Computed values

Q: What does HSEsol give for TlI-type silver chloride?
A: The net magnetic moment is 0.00 μB per atom.

Task: estimate the HSE06 result for LiAgF2 (R-3m).
Answer: net magnetic moment 0.00 μB per atom